DFT results

monoclinic AgVOF4 in P21/c, No. 14 by r2SCAN → ρ 4.57 g/cc, formation energy ΔEcp relative to the most competing phases -74 meV/atom, cohesive energy Ec 4.43 eV/atom